ZrMoO4 (C2/m); r2SCAN+U; Pugh's ratio B/G: 2.32; vl: 7.86 km s⁻¹; transverse wave speed cT: 4.11 km s⁻¹; average sound velocity: 4.60 km s⁻¹; Debye temperature θD: 593 K; κL,min: 1.7 W/m·K
Fr2BrCl (R-3m); r2SCAN+rVV10; electron effective mass mn* (density of states): 0.35 m_0; Nc at 300 K: 5.1e+18 cm^-3; energy of the next conduction band above the lowest one: 2.23 eV; valence-band hole effective mass: 4.2 m_0; mdh*: 18 m_0; Nv at 300 K: 1.9e+21 cm^-3